First-principles data

Zr3Si3N8 (space group R3), O substituting for N (next to 3 Zr), 1 in 16 / r²SCAN (remark: doubtful: the moment doesn't fit the electron count, so bands are partly filled on this k-mesh) / total spin magnetic moment of the cell: 0.851 μB / maximum local spin moment: 0.089 μB
CuBe3 (space group No. 12), neutral Be-site vacancy (site 2 of 3), cell size N_atoms = 24 / GGA-PBEsol / DOS near E_F (about ±0.4 eV): 0.163 states/eV per atom